CeRhGe<sub>2</sub> (Cmcm) by r2SCAN => crystallographic density D<sub>x</sub> 8.01 g/cm3, energy relative to competing phases 0 meV per atom, crystal binding energy relative to isolated atoms 5.17 eV/atom, total DOS at the Fermi energy 0.69 per eV per atom
CsFeO2 (Ima2), transition: Néel by r²SCAN+rVV10 fit to orders, Monte Carlo => T_N (fit to magnetic configurations) 1195 K
Sc2CoGe2 (C2/m) by r2SCAN => bulk modulus B<sub>0</sub> 111 GPa
Na<sub>2</sub>CrF<sub>4</sub> (P2<sub>1</sub>/c) by r²SCAN+rVV10 => E<sub>f</sub> -2.9 eV/atom
tetragonal WO<sub>3</sub> (P4/nmm) by r2SCAN => crystallographic density D<sub>x</sub> 6.89 g/cm3, energy relative to competing phases 6 meV per atom; vs observed: WO3 (P21/c): density = 7.16 g/cm³ (crystalline, approximate)
CsK2Sb (Fm-3m) by r2SCAN => E<sub>f</sub> -0.6 eV/atom
K<sub>2</sub>Ca<sub>3</sub>Ge<sub>8</sub> (P1) by r2SCAN => total magnetic moment per atom 0.0 μB/atom
FeMoF6 (I4/m) by r²SCAN+U => total magnetic moment per atom 0.2 μB/atom
Cu<sub>3</sub>Mo<sub>2</sub>O<sub>8</sub>(OH)<sub>2</sub> (P-1) by r2SCAN => total magnetic moment per atom 0.1 μB/atom
Na2FeRhO4 (R-3m) by r²SCAN+U (remark: the magnetic order is undecided) => total magnetic moment per atom 0.6 μB/atom
NaInS<sub>2</sub> (P2), start: r²SCAN by GW (G0W0 from r²SCAN) => calculated band gap 1.2 eV; vs observed: NaInS2 (R-3m): band gap = 2.3 eV
BaMn<sub>2</sub>As<sub>2</sub>O (P4/mmm) by r2SCAN => largest atom-resolved magnetic moment 3.77 Bohr magnetons, saturation magnetization 0.00 T, magnitude of the spin polarisation of the Fermi-level density of states 0.0 %, min(E<sub>non</sub>-FM) − E<sub>FM</sub> -59 meV per magnetic atom